| Crystal | Space group | Functional | Remark | Energy of mixing from HfO2 and TiO2 in the P42/nmc structure [meV/atom] |
|---|---|---|---|---|
| tetragonal ordered Hf$_{0.5}$Ti$_{0.5}$O$_{2}$ | I4$_{1}$/a, tetragonal | SCAN | doubtful: it includes the strain energy of another functional's geometry | -55.31 |